Crystal, Space group, Method, Result
InBi2Te3Cl3, R-3, HSE06, calculated band gap 2.25 eV
AlTeBr, Pnma, r2SCAN+D4, average volume per atom 32.9 Å^3/atom